Calculated properties

At the r²SCAN level, MgGaCrS₄ (Imma) shows an average Mg Bader charge of 1.67 e, an average Ga Bader charge of 1.41 e, an average Cr Bader charge of 1.44 e and an average S Bader charge of -1.13 e.

At the r²SCAN level, chalcopyrite CuGaSe₂ shows an average Cu Bader charge of 0.42 e, an average Ga Bader charge of 1.06 e and an average Se Bader charge of -0.74 e.

At the r²SCAN+U level, CsLiNpBr₆ (P3̄1c) shows an average Cs Bader charge of 0.89 e, an average Li Bader charge of 0.92 e, an average Np Bader charge of 2.19 e and an average Br Bader charge of -0.67 e.

According to r²SCAN+rVV10, Cs3IF2 (Immm) has an average Cs Bader charge of 0.86 e, an average I Bader charge of -0.81 e and an average F Bader charge of -0.89 e.

At the r²SCAN level, SrAg₃Zn₂ (Cmcm) shows an average Sr Bader charge of 1.41 e, an average Ag Bader charge of -0.50 e and an average Zn Bader charge of 0.05 e.

According to r²SCAN, Sr₂Mg₃Si₄ (C2/m) has an average Sr Bader charge of 1.35 e, an average Mg Bader charge of 1.50 e and an average Si Bader charge of -1.80 e.

At the r²SCAN+rVV10 level, C₁₂H₁₃Br₂OP (Cc) shows an average C Bader charge of -0.19 e, an average H Bader charge of 0.07 e, an average P Bader charge of 3.15 e, an average O Bader charge of -1.51 e and an average Br Bader charge of -0.16 e.

According to r²SCAN+rVV10, Rb₂PaNpSe₄ (P2/m) has an average Rb Bader charge of 0.78 e, an average Pa Bader charge of 1.94 e, an average Np Bader charge of 1.71 e and an average Se Bader charge of -1.30 e.

According to r²SCAN, Ba₆Sr₃Mg (P2₁/m) has an average Ba Bader charge of 0.37 e, an average Sr Bader charge of -0.18 e and an average Mg Bader charge of -1.67 e.

At the r²SCAN level, LaPdPtGe₂ (P4/nmm) shows an average La Bader charge of 1.64 e, an average Pd Bader charge of -0.62 e, an average Pt Bader charge of -1.28 e and an average Ge Bader charge of 0.13 e.

At the r²SCAN+U+rVV10 level, NaLi₂TiBr₆ (P1) shows an average Na Bader charge of 0.87 e, an average Li Bader charge of 0.91 e, an average Ti Bader charge of 1.82 e and an average Br Bader charge of -0.75 e.

At the r²SCAN level, NaAuF₄ (I4/mcm) shows an average Na Bader charge of 0.92 e, an average Au Bader charge of 1.56 e and an average F Bader charge of -0.62 e.